DFT results

bare TiN(100), C atom (in C6H5CoO; bonded to O and Co, and to Ti of the surface) of the adsorbed product of the step CoCp(CO)2 → Co(C5H5)(CO)* + CO*, coverage 0.86 per nm² / r²SCAN on r²SCAN+rVV10 geometries (remark: the product may have lower forms) / Bader atomic charge q(C) in the electronic ground state 0.61 e / C Bader charge (core-hole state, incl. hole charge) -0.08 e / core-hole-induced increase in the adsorbate's Bader electron count (overestimates CT) 0.83